Computed values

HSE06 ΔSCF on r2SCAN+rVV10 geometries predicts that an F atom (in C4F6; bonded to C; F-C 1.34 Å; one of 3 alike) of reacted hexafluorobutadiene (inserted into a surface Ge-Si bond) on Si0.5Ge0.5(100)-(2×1), with one H on each dimer atom (coverage 0.82 per nm²) (remark: its lab check passed, but had no case like this; one random arrangement of the alloy; other products may be lower) has a F 1s BE (vs. E$_{vac}$ of the adsorbate-free surface, one-point calibration to experiment) of 691.97 eV.
r2SCAN+rVV10 predicts that a single Al adatom on suspended graphene with a six-atom vacancy formed by removing one hexagonal ring (remark: this method missed its lab check) has an E$_{ads}$ at the most favorable site, referenced to the isolated atom, positive for binding of 6.48 eV, an energy at the most stable site relative to bulk Al of -2.75 eV and a most favorable site energy, adatom on the perfect sheet as reference of -5.41 eV.